Calculated properties

[transition-state theory with Eckart tunneling on PW6B95-D3(BJ)//ωB97X-D3(BJ)] protolysis reaction In(CH3)3(g) + HN(CH3)2(g) → In(N(CH3)2)(CH3)2(g) + CH4(g) (remark: the same calculation in ωB97M-V missed its lab check on rates): log₁₀ of the rate coefficient in cm³ molecule⁻¹ s⁻¹ at 100 °C in the high-pressure limit = -23.7, log₁₀ of the rate coefficient in cm³ molecule⁻¹ s⁻¹ at 200 °C in the high-pressure limit = -22.0, log₁₀ of the rate coefficient in cm³ molecule⁻¹ s⁻¹ at 300 °C in the high-pressure limit = -20.8, log₁₀ of the rate coefficient in cm³ molecule⁻¹ s⁻¹ at 400 °C in the high-pressure limit = -19.9
[HISS] V_N near the Si3N4/Si(111) interface, distance to interface 1 = 5.4 Å, in a-Si3N4, Si coordination number 3 (remark: one site in one model; the defect moves or rebonds away from this site; the same calculation in HSE06 missed its lab check): Et − Ev (+1/-1), Si = 0.80 eV
[PBEsol ΔSCF on r2SCAN+rVV10 geometries] hydroxylated (-111) face of monoclinic-phase ZrO2 bearing 4.5 bridging OH groups per square nanometer, O atom (bonded to C and Si; one of 3 alike) of intact adsorbed (3-aminopropyl)triethoxysilane, coverage = 0.75/nm2 (remark: its lab check passed, but had no case like this; a bond of the surface opens): O 1s binding energy (referenced to the vacuum level of the adsorbate-free surface, calibrated to one measured line) = 537.66 eV, O 1s binding energy shift relative to the substrate peak = 2.84 eV
[r2SCAN ΔSCF on HSE06 geometries] Hf0.5Zr0.5O2/SiO2/(001) Si heterostructure, Hf atom (bonded to 1 H at 2.00 Å and 6 O at 2.06 to 2.28 Å; bonded to the added H; 4.8 Å into the amorphous Hf0.5Zr0.5O2 from the SiO2/Hf0.5Zr0.5O2 interface nearest the channel's upper face) at interstitial H (charge -1; 4.4 Å into the amorphous Hf0.5Zr0.5O2 from the SiO2/Hf0.5Zr0.5O2 interface nearest the channel's lower face) in a stack (remark: atoms' shifts narrowly missed their lab check; one small model of the interface; includes a wider rearrangement of the stack; without the defect, a final state kept from drawing electrons into an empty level; a final state kept from drawing electrons into an empty level; the frozen core made Hf's shifts 21% too large in test molecules; not converged with the cell's size): EB(Hf 4f, with defect) − EB(Hf 4f, same atom without defect) = -0.45 eV